Simulation summary

## Cd2Hg3SeTe4 (space group C2)
LDA results
volume: 31.5 Å³ per atom

## Al$_6$Cu$_6$Ti (space group C2/m), neutral Cu-on-Al antisite defect (CuAl) (site 1 of 3), calculated in a cell of 26 atoms
HSE06 results
density of states within about 0.4 eV of the Fermi level: 0.272 states/eV per atom

## SnPb$_2$STe$_2$ (space group P$\bar{3}$m1), substitutional P on the S site (PS), sublattice concentration 1/4
PBEsol results
remark: doubtful
substitution energy: 1.38 eV

## palmierite-type Ba3Nb2O8 (space group R-3m), Ta substituting for Nb, 1 in 4
rVV10 results
remark: doubtful: it includes the strain energy of another functional's geometry
substitution energy: -0.89 eV

## Sn$_{16}$Ga$_2$Ag$_9$ (space group Cm), far configuration
r2SCAN+SOC results
remark: doubtful: it includes the strain energy of another functional's geometry
interaction energy of the pair (negative for attraction): -0.009 eV

## (010) AlAgSr$_2$ surface (space group P2$_1$/m), film 9.3 angstroms in thickness
TM results
remark: doubtful: it includes the strain energy of another functional's geometry
surface energy: 0.75 J/m²

## Ag$_7$Au$_3$ (space group C2/m)
r2SCAN results
density of states within about 0.2 eV of the Fermi level: 0.264 states/eV per atom

## (100) AlCo$_2$Ta$_2$ surface (space group P4/mbm), film 10.2 angstroms in thickness
OFR2 results
work function: 4.14 eV

## ScNaRb$_2$Br$_6$ (space group I4/m), neutral Br self-interstitial ($\mathrm{Br_{i}}$), calculated in a cell of 30 atoms
HSE06 results
theoretical widest gap near the Fermi level: 2.607 eV
theoretical gap between filled and empty levels: 1.537 eV
net spin moment of the cell: 1 μB
largest spin moment on one atom: 0.403 μB

## Zn$_3$Cd$_2$MgTe$_6$ (space group Pm), neutral Te vacancy (VTe) (site 2 of 6), relative to the pure elements, supercell of 24 atoms
r2SCAN results
defect formation energy: 3.30 eV

## ZrSrBa$_5$O$_8$ (space group Immm)
PBEsol results
volume: 19.7 Å³ per atom

## (110) Al$_5$AgTi$_4$ surface (space group P4/mmm), film 4.0 angstroms in thickness
PBEsol results
density of states within about 0.2 eV of the Fermi level: 1.489 states/eV per atom

## Pt$_2$NbZr$_5$ (space group P$\bar{4}$m2)
r2SCAN-L results
theoretical band gap: 0.00 eV

## kutnohorite MnCaC$_2$O$_6$, substitutional Ag on the Ca site (AgCa), sublattice concentration 1/4
r2SCAN results
net spin moment of the cell: 19 μB
largest spin moment on one atom: 4.550 μB

## Ti$_4$LaBa$_3$O$_{12}$ (space group P4/mmm)
HSE12 results
density of states within about 0.4 eV of the Fermi level: 0.167 states/eV per atom

## WCs$_2$OBrCl$_4$ (space group I4mm)
r2SCAN results
volume: 31.0 Å³ per atom